Simulation summary

[DD-RSH-CAM] hafnon (HfO4Si), Br at the O position (Br(O)): minimum Br–Si interatomic distance in charge state +1 = 2.15 Å, off-center distance of the Br dopant, charge state +1 = 0.37 Å, minimum Br–Hf interatomic distance in charge state -1 = 2.44 Å, off-center distance of the Br dopant, charge state -1 = 0.30 Å